Formula & Symmetry & experimental value & Theory & Remark & Result \\
\hline
CaMn4O5 & P-1 & - & r²SCAN+U & - & largest atomic moment 4.22 μB; magnetisation 0.00 T; lead of parallel spins over the best other order -49 meV per magnetic atom \\
LaVN2 & I-42d & - & DFT (r2SCAN) & the magnetic order is undecided & largest atomic moment 0.89 μB; magnetisation 0.24 T; size of the spin polarisation at Fermi level 58 %; lead of parallel spins over the best other order 3 meV per magnetic atom \\
PrFeO4 & P21/c & - & DFT (r2SCAN) & 4f moments left out & largest atomic moment 2.15 μB; magnetisation 0.00 T; lead of parallel spins over the best other order -30.5 meV per magnetic atom \\
Hg2Ti & P6/mmm & - & r²SCAN+rVV10 & - & largest atomic moment 1.36 μB; magnetisation 0.00 T; size of the spin polarisation at Fermi level 0.00 %; lead of parallel spins over the best other order -16 meV per magnetic atom \\
N4Sc2Zr3 & P-3m1 & - & DFT (r2SCAN) & the magnetic order is undecided & largest atomic moment 0.06 μB; magnetisation 0.04 T; size of the spin polarisation at Fermi level 30 % \\
Na2BiNi2V3O12 & I41/acd & - & r²SCAN+U & the magnetic order is undecided & largest atomic moment 1.70 μB; magnetisation 0.00 T; lead of parallel spins over the best other order -1 meV per magnetic atom \\
IrO4V & I4_1md & - & r²SCAN+U & - & largest atomic moment 0.99 μB; magnetisation 0.35 T; size of the spin polarisation at Fermi level 40 %; lead of parallel spins over the best other order 15 meV per magnetic atom \\
B16Fe3Ru & P2/m & - & DFT (r2SCAN) & the magnetic order is undecided & largest atomic moment 0.44 μB; magnetisation 0.09 T; size of the spin polarisation at Fermi level 64 %; lead of parallel spins over the best other order 3 meV per magnetic atom \\
Fe2Co & I4/mmm & Fe2Co (phase not stated): saturation magnetisation 2.43 T (298 K, saturation induction, approximate composition) & DFT (r2SCAN) & - & largest atomic moment 2.94 μB; magnetisation 2.52 T; size of the spin polarisation at Fermi level 13 %; lead of parallel spins over the best other order 279 meV per magnetic atom \\
Cu4Mn13Al11Te32 & P3m1 & - & r²SCAN+rVV10 & the magnetic order is undecided & largest atomic moment 4.39 μB; magnetisation 0.09 T; size of the spin polarisation at Fermi level 99 %; lead of parallel spins over the best other order -61 meV per magnetic atom \\
N7Sr4Ti4 & P-42m & - & DFT (r2SCAN) & the magnetic order is undecided & largest atomic moment 0.14 μB; magnetisation 0.05 T; size of the spin polarisation at Fermi level 14 % \\
AlZr2 & Cmmm & - & DFT (r2SCAN) & the magnetic order is undecided & largest atomic moment 0.18 μB; magnetisation 0.00 T; size of the spin polarisation at Fermi level 0.00 %; lead of parallel spins over the best other order -3 meV per magnetic atom \\